{"formula": "tetragonal Cs₃IO₅", "sg": "P4/nmm, no. 129", "xc": "r²SCANh", "calculated minimum direct energy gap [eV]": 3.27, "calculated band gap including spin-orbit coupling [eV]": 3.28, "mass per unit volume [g cm⁻³]": 5.02, "decomposition energy (negative if stable) [meV atom⁻¹]": 13}
{"formula": "trigonal ordered Mg₀.₅Zn₀.₅O", "sg": "P3m1, no. 156", "xc": "Boltzmann equation in r²SCAN", "wave-like tunneling fraction of the lattice thermal conductivity at 300 K from the Boltzmann transport equation with r2SCAN [%]": 0.00, "r2SCAN Boltzmann-transport lattice thermal conductivity anisotropy (highest/lowest direction) at 300 K": 1.42, "lowest directional κ_L at 300 K (r2SCAN, phonon BTE) [W m-1 K-1]": 36.11, "r2SCAN Boltzmann-equation mean phonon linewidth relative to frequency at 300 K [%]": 0.90, "κ_l,avg (300 K, phonon BTE, r2SCAN) [W m-1 K-1]": 46.27, "mean phonon thermal conductivity κ_ph at 300 K and 20 nm grain size calculated with the r2SCAN functional [W m-1 K-1]": 12.3}